[r2SCAN+rVV10] a shorted capacitor of wurtzite Al0.67Sc0.33N (0001) between Ti-ended TiN(111) electrodes, 8 cation planes thick, ordered alloy with zigzag chains of the rarer cation, rock-salt TiN strained to fit the film, abrupt single-domain model, polarized from bottom to top, with one added N atom in the layer of cation plane 6 from the bottom, one per 55 Å², neutral cell (remark: not checked against measurements; the electrode is strained by up to 5.6%): incorporation energy of the added N relative to N2 at 0 K, uncorrected = 2.43 eV, defect-induced change in total Bader electron population of the bottom electrode's host atoms = -0.11, defect-to-top-electrode electron transfer (Bader, electrode atoms only) = -0.17, Bader charge of the added N = -1.44 e